Computed values

With r²SCAN, we obtain for a vacant O site with NH introduced, located close to where amorphous SiO$_2$ meets amorphous InGaZnO$_4$ in model 2 (z = 1.3 Å into amorphous InGaZnO$_4$, with z = 0 at interface 2) (remark: one site in one model; not checked against measurements) an E$_{bind}$ (>0 = bound) relative to free NH•, charge 0 before and after of 4.22 eV.